First-principles data

orthorhombic MoReS2Te2 (space group #44), -1.2% (001) biaxial strain by DFT-r2SCAN => electronic density of states near the Fermi level (within about 0.4 eV) 0.380 states/eV per atom, total energy per atom referenced to zero strain 2.181 meV per atom, average in-plane stress (tensile positive) -1.278 GPa
VO2 (space group P21/c), on the lattice of HfO2 by DFT-PBE => electronic density of states near the Fermi level (within about 0.4 eV) 0.393 states/eV per atom, spin polarisation near the Fermi level 94.08 %, largest local magnetic moment (spin contribution) 1.185 Bohr magnetons
orthorhombic Ru5Si3 (space group #55), uniaxial [001] strain of -1.2% by DFT (LDA) => electronic density of states near the Fermi level (within about 0.4 eV) 0.708 states/eV per atom, total energy per atom referenced to zero strain 1.913 meV per atom, uniaxial normal stress (compression negative) -4.000 GPa
tetragonal elemental iron (space group #139) by DFT (LDA) => electronic density of states near the Fermi level (within about 0.4 eV) 1.298 states/eV per atom, largest local magnetic moment (spin contribution) 1.407 Bohr magnetons; vs experiment: Fe (γ (fcc)): ordered moment = 0.7 μB (for Fe, precipitates in fcc copper, 1.5-4.6 K, neutron diffraction)
Mo4AlSe8 (space group F-43m) by DFT-PBEsol (remark: doubtful: the average over energy may be far from the value at the Fermi level itself, and can even change the other way) => electronic density of states near the Fermi level (within about 0.4 eV) 0.377 states/eV per atom, spin polarisation near the Fermi level -20.07 %
orthorhombic HfTi2VO8 (space group #65), +1.6% (010) biaxial strain by SCAN (remark: doubtful: the average over energy may be far from the value at the Fermi level itself, and can even change the other way) => electronic density of states near the Fermi level (within about 0.4 eV) 0.227 states/eV per atom, spin polarisation near the Fermi level 99.61 %
orthorhombic WTiO4 (space group #47), +3% (100) biaxial strain, out-of-plane dimension fixed by vdW-DF2 => electronic density of states near the Fermi level (within about 0.4 eV) 0.544 states/eV per atom, total energy per atom referenced to zero strain 29.89 meV per atom, average in-plane stress (tensile positive) 12.74 GPa
trigonal Hf2Se3Te (space group #156), P3m1 chemical order, 25% hetero-pairs by PBE+D3(BJ) => electronic density of states near the Fermi level (within about 0.4 eV) 0.184 states/eV per atom
orthorhombic Ti2NbVSi8 (space group #21) by DFT-r2SCAN => electronic density of states near the Fermi level (within about 0.4 eV) 0.291 states/eV per atom
monoclinic Hf2Ta3WC6 (space group #8), +2% (001) biaxial strain by DFT-r2SCAN => electronic density of states near the Fermi level (within about 0.4 eV) 0.296 states/eV per atom
monoclinic trititanium pentaoxide (space group #12), +0.5% (100) biaxial strain by SCAN => electronic density of states near the Fermi level (within about 0.4 eV) 0.392 states/eV per atom
rhombohedral RuCo3Si8 (space group #166), 6 GPa by DFT-PBEsol => electronic density of states near the Fermi level (within about 0.4 eV) 0.336 states/eV per atom
rhombohedral RuCo2PtSi8 (space group #160), -2% (0001) biaxial strain by DFT-PBE => electronic density of states near the Fermi level (within about 0.4 eV) 0.336 states/eV per atom, total energy per atom referenced to zero strain 6.504 meV per atom, average in-plane stress (tensile positive) -2.907 GPa
trigonal HfW2N3 (space group #164) by LAK => electronic density of states near the Fermi level (within about 0.4 eV) 0.492 states/eV per atom
trigonal Zr4SSe6Te (space group #156), +1% (0001) biaxial strain, out-of-plane dimension fixed by DFT (LDA) => electronic density of states near the Fermi level (within about 0.4 eV) 0.170 states/eV per atom
orthorhombic NbReP (space group #62) by LAK => electronic density of states near the Fermi level (within about 0.4 eV) 0.608 states/eV per atom
α-SnO (space group P4/nmm), started as P4/nmm by DFT (LDA) => electronic density of states near the Fermi level (within about 0.4 eV) 0.057 states/eV per atom
trigonal CdMnO2 (space group #156) by DFT (LDA) => electronic density of states near the Fermi level (within about 0.4 eV) 0.187 states/eV per atom, spin polarisation near the Fermi level 55.56 %, largest local magnetic moment (spin contribution) 4.477 Bohr magnetons
monoclinic Sc5Al2Sb7 (space group #12) by MS2 => electronic density of states near the Fermi level (within about 0.4 eV) 0.329 states/eV per atom
cubic V2GaO4 (space group #227) by DFT (LDA) => electronic density of states near the Fermi level (within about 0.4 eV) 0.662 states/eV per atom
monoclinic SnPbSi4Ge6 (space group #6), -3% (010) biaxial strain by DFT-PBE => electronic density of states near the Fermi level (within about 0.4 eV) 0.062 states/eV per atom, total energy per atom referenced to zero strain 19.68 meV per atom, average in-plane stress (tensile positive) -4.295 GPa
trigonal Ti4Nb2CN5 (space group #164), in the Hf4Nb2CN5 lattice by MS2 => electronic density of states near the Fermi level (within about 0.4 eV) 0.403 states/eV per atom
monoclinic Pb9Si7 (space group #8) by DFT-PBEsol => electronic density of states near the Fermi level (within about 0.4 eV) 0.226 states/eV per atom
hexagonal MgZn (space group #194), +1% (0001) biaxial strain by DFT-PBEsol => electronic density of states near the Fermi level (within about 0.4 eV) 0.316 states/eV per atom, average in-plane stress (tensile positive) 1.021 GPa
HfCo5NiGe6 (space group Cmm2), at 15 GPa by DFT-r2SCAN => electronic density of states near the Fermi level (within about 0.4 eV) 0.534 states/eV per atom, spin polarisation near the Fermi level 7.22 %, largest local magnetic moment (spin contribution) 0.408 Bohr magnetons
pyrite-type nickel disulphide by DFT-r2SCAN => electronic density of states near the Fermi level (within about 0.4 eV) 0.717 states/eV per atom
cubic Cu6FeGeS8 (space group #216), -0.8% (001) biaxial strain by DFT-PBEsol => electronic density of states near the Fermi level (within about 0.4 eV) 0.509 states/eV per atom, spin polarisation near the Fermi level 7.04 %, largest local magnetic moment (spin contribution) 2.470 Bohr magnetons, total energy per atom referenced to zero strain 0.601 meV per atom, average in-plane stress (tensile positive) -0.625 GPa
orthorhombic Ag3CuIn8 (space group #21) by DFT (LDA) (remark: doubtful) => electronic density of states near the Fermi level (within about 0.4 eV) 0.329 states/eV per atom
Chevrel-phase Mo6TlSe8 by WC => electronic density of states near the Fermi level (within about 0.4 eV) 0.490 states/eV per atom
C14 ZrMn2 (space group P63/mmc) by DFT (LDA) => electronic density of states near the Fermi level (within about 0.4 eV) 1.244 states/eV per atom, spin polarisation near the Fermi level 12.50 %, largest local magnetic moment (spin contribution) 0.980 Bohr magnetons
monoclinic Pt3Pd4NiSi8 (space group #6), uniaxial [100] strain of -3% by WC => electronic density of states near the Fermi level (within about 0.4 eV) 0.263 states/eV per atom
monoclinic TiSiGe (space group #12) by DFT-PBEsol => electronic density of states near the Fermi level (within about 0.4 eV) 0.332 states/eV per atom